MgMo3N4 (No. 166); DFT (r2SCAN); calculated band gap: 0.00 eV
D022 Pd3In; DFT (PBEsol); e-ph-limited resistivity at 300 K, minimised over current direction: 3.88 μΩ·cm; electrical resistivity anisotropy ratio (max/min): 1.36; electron-phonon resistivity at 77 K in the Ziman approximation: 0.83 μΩ·cm; temperature coefficient of the phonon-limited resistivity at 300 K: 0.353 % per K; Drude transport lifetime τtr at T = 300 K: 31.9 fs; PBEsol plasma energy: 5.70 eV
RbLiCl2 (No. 63); DFT (r2SCAN); ρ_calc: 2.53 g/cm^3; energy above the lowest-energy combination of other phases: -7 meV per atom; cohesive energy Ec: 3.39 eV atom⁻¹
Na2Cd(CO3)2 (No. 148); HSE06+D3; formation enthalpy: -1.66 eV atom⁻¹
BaAl2Si2 (No. 62); PBEsol, Reuss's bound at 300 K; PBEsol Reuss bulk modulus KR at 300 K: 58.7 GPa
KNa2BO3 (Pmmn); DFT (r2SCAN); me*: 0.52 m₀
trisodium phosphate (No. 62); HSE06, on the structure from r2SCAN, of the electrons alone, at long wavelengths; n (HSE06): 1.500; Δn (HSE06): 0.004; vs experiment: Na3PO4 (P-421c): refractive index = 1.499 (at 589 nm, middle principal value)
LuCdCI (No. 164); r2SCAN+D4; calculated EP at the smallest direct gap: 0.97 eV; calculated absorption onset relative to the band gap: 0.31 eV